First-principles data

## VMn [Pm-3m], (110) surface, 6.1 Å film
MACE-MPA-0 (machine-learned potential) results
surface energy: 2.6 J/m2

## titanium carbide, (001)-oriented slab, about 13 Å thick, with Hf for the outermost Ti
GGA-PBEsol results
density of states within about 0.2 eV of the Fermi level: 0.174 states/eV per atom

## rocksalt scandium nitride, W replacing Sc, 1 in 16
GGA-PBEsol results
remark: doubtful: it includes the strain energy of another functional's geometry
substitution energy: 2.5 eV

## ZrTaC₂ [R3̄m], Ti replacing Ta, 1 in 7
GGA-PBE results
density of states within about 0.4 eV of the Fermi level: 0.268 states/eV per atom

## hexagonal graphite (carbon), neutral C self-interstitial, 48-atom cell
LDA results
remark: doubtful
net spin moment of the cell: 0.021 μB

## PtPdSi₂ [Pmn2₁], (100) surface plane, 5.3 Å film
GGA-PBEsol results
work function: 4.8 eV

## Zr₂CN [R3̄m]
rVV10 results
remark: doubtful: it includes the strain energy of another functional's geometry
energy of formation: -1.4 eV/atom

## Pb₃Ge₈Si₃ [Cm]
AM05 results
computed band gap: 0.0 eV

## ordered CoNiSi₀.₅Ge₀.₅ [Pm]
RPBE results
remark: doubtful: it includes the strain energy of another functional's geometry
energy of formation: -0.3 eV/atom

## ScIn₂Al₃N₆ [P3m1]
LDA results
remark: doubtful: it includes the strain energy of another functional's geometry
energy of mixing from InAlN2 and ScAlN2 in the P3m1 structure: 4.558 meV/atom

## body-centered cubic tungsten
GGA-PBE results
density of states within about 0.4 eV of the Fermi level: 0.458 states/eV per atom

## TaV₅N₆ [P6̄2m]
GGA-PBE results
remark: doubtful: it includes the strain energy of another functional's geometry
energy of formation: -1.0 eV/atom

## SrGaAl [P6̄m2], (112̄0) surface plane, 8.7 Å film
PET-MAD-S 1.6 (machine-learned potential) results
surface energy: 1.1 J/m2

## α-tungsten disilicide, Ta replacing W, under -0.5% of biaxial strain in the (001) plane, 1 in 9
GGA-PBEsol results
density of states within about 0.4 eV of the Fermi level: 0.173 states/eV per atom

## ordered SnSi₁.₅Ge₀.₅C₂ [P3m1], (112̄0) surface plane, 6.9 Å film
PET-OMat-S (machine-learned potential) results
surface energy: 1.1 J/m2

## ordered Ga₀.₅Al₀.₅P [P4̄m2]
WC results
volume: 21 Å³/atom